First-principles data

* Ca$_{3}$Zn$_{2}$Ga$_{4}$ intermetallic [C2/m]: DFT-r2SCAN plasma frequency 3.95 eV, rms Fermi velocity 6.33 ×10⁵ m/s, resistivity times mean free path 21.1 ×10⁻¹⁶ Ω m², lowest plasma frequency 3.49 eV, highest plasma frequency 4.28 eV, resistivity times mean free path along best axis 17.8 ×10⁻¹⁶ Ω m²
* lanthanum rhodium oxide La$_{2}$Rh$_{2}$O$_{7}$ [Fd$\bar{3}$m]: DFT-r2SCAN interband ε2 (3 eV) 7.7, interband ε2 (5 eV) 6.0
* calcium dysprosium uranium nitride Ca$_{3}$Dy$_{2}$UN$_{6}$ [C2/m]: DFT-r2SCAN field gradient Vzz (U) 15.1 ×10²¹ V/m², field gradient's asymmetry (U) 0.10
* aluminum tin tantalum oxide AlSnTaO$_{6}$ [P$\bar{3}$1c]: DFT-r2SCAN mean Bader basin volume (Al) 3.2 Å³, mean Bader basin volume (Sn) 10.0 Å³, mean Bader basin volume (Ta) 8.8 Å³, mean Bader basin volume (O) 12.4 Å³
* C$_{19}$H$_{14}$IN [P$\bar{1}$]: r2SCAN+rVV10 shifted to the HSE06 gap refractive index at 589 nm (at 57° from c) 1.71, refractive index at 589 nm (at 24° from a) 2.12, refractive index at 589 nm (at 29° from b) 2.28
* TiPt2Zn [I4/mmm]: DFT-r2SCAN absorption of a small sphere in water (400 to 700 nm) 9.2 μm²/μm³, absorption of a small sphere in water (700 to 1350 nm) 4.2 μm²/μm³
* cesium potassium lithium antimonide CsKLi$_{4}$Sb$_{2}$ [Pmm2]: r2SCAN+rVV10 quadrupole coupling size (K) 1.33 MHz, highest NQR line (K) 0.682 MHz
* B2 O6 Rb1 U1 [R$\bar{3}$]: r2SCAN+U formation energy -2.9 eV/atom
* molybdenum manganese silicide Mo$_{4}$MnSi$_{3}$ [I4/mcm]: DFT-r2SCAN volume 14 Å³/atom
* Y$_{4}$Mg$_{3}$Ag intermetallic [P4/mmm]: DFT-r2SCAN colour CIELAB (L*) 77, colour CIELAB (a*) 1, colour CIELAB (b*) 3, colour CIELAB (C*) 3
* sodium lead iron oxide NaPbFeO$_{4}$ [Pmc2$_{1}$]: r2SCAN+U shifted to the HSE06 gap computed onset above band gap 0.75 eV, onset of direct absorption at 10 per μm 3.20 eV, direct absorption at 589 nm 0.013 per μm, efficiency of an ideal solar cell 0.5 μm thick by direct absorption 6.7 %
* Br1 F2 Hg2 [P$\bar{1}$]: r2SCAN+rVV10 energy above hull 20 meV/atom, cohesive energy 2.14 eV/atom, density 8.52 g/cm³, formation energy with spin-orbit coupling -1.176 eV/atom